Calculated properties

[r2SCAN meta-GGA] tetragonal MgAg9Zn2 (P4/mmm): distance between nearest silver atoms = 2.85 angstrom, NN Ag–Zn separation = 2.85 angstrom, NN Mg–Ag separation = 2.88 angstrom
[r2SCAN meta-GGA] Sc2MgHfP4 (P2/m): maximum ρλ over the transport axes = 59.8 ×10⁻¹⁶ Ω m²
[r2SCAN meta-GGA] TbMn2 (Cmcm): distance between nearest manganese atoms = 2.72 angstrom, NN Tb–Mn separation = 3.14 angstrom
[r2SCAN meta-GGA] tetragonal Ca2MgGaN (P4/mmm): bare Drude plasma energy = 3.16 eV, lowest bare plasma energy over all polarisations = 1.89 eV, lowest plasmon energy ħω_pl = 1.60 eV, transparency window width above the plasmon energy = 0.00 eV, solar absorptance at zero transmittance = 53 %, T_vis of a 10 nm film = 60 %